{"formula": "Nb₂Ti₃V₄", "sg": "P3̄m1, no. 164", "case": "+1% biaxial strain in the (0001) plane", "xc": "MS-B86bl", "near-Fermi-level density of states (DOS, window half-width ≈ 0.2 eV) [states/eV per atom]": 1.171}